Calculated properties

r2SCAN gives tetragonal Ag$_6$SnO$_4$(SO$_4$) (I4$_1$/amd) a magnetization M of 0.00 μB/atom.

r2SCAN gives trigonal La$_2$H$_4$Se (P$\bar{3}$m1) a magnetization M of 0.00 μB/atom.

r2SCAN predicts that rhombohedral BaHf(BO$_3$)$_2$ (R$\bar{3}$c) has a magnetization M of 0.00 μB/atom.

r2SCAN predicts that tetragonal Cu$_4$Si (I4/m) has a magnetization M of 0.00 μB/atom.

r2SCANh gives trigonal Sr$_8$Pt$_8$Te$_7$SeO$_{48}$ (P312) a magnetization M of 0.00 μB/atom.

r2SCAN gives orthorhombic Sr$_3$Co$_2$O$_7$ (Ccce) (remark: the magnetic order is undecided) a magnetization M of 0.41 μB/atom.

HSE06 predicts that CrUO4 (Pbcn) has a magnetization M of 0.67 μB/atom.

r2SCAN+rVV10 gives orthorhombic SrPtSi$_2$ (Cmcm) a magnetization M of 0.00 μB/atom.

HSE06 gives orthorhombic Mg$_7$CdTa$_{16}$O$_{48}$ (Fmmm) a magnetization M of 0.00 μB/atom.

r2SCAN gives SrSn2P2 (R-3m) a magnetization M of 0.00 μB/atom.

r2SCAN+rVV10 predicts that monoclinic Cd$_2$Ge$_2$SbAs$_3$ (C2) has a magnetization M of 0.00 μB/atom.

HSE06 predicts that Cs4Fe2O5 (C2/c) has a magnetization M of 0.00 μB/atom.

r2SCANh gives rhombohedral Sb$_3$AsTe$_6$ (R3m) a magnetization M of 0.00 μB/atom.

r2SCAN+rVV10 predicts that rhombohedral Ba$_3$W$_2$O$_9$ (R$\bar{3}$c) has a magnetization M of 0.00 μB/atom.

r2SCAN+U predicts that tetragonal CuCdF$_4$ (I4/mcm) has a magnetization M of 0.00 μB/atom.

r2SCAN gives Zr4Au3 (I4/mmm) a magnetization M of 0.00 μB/atom.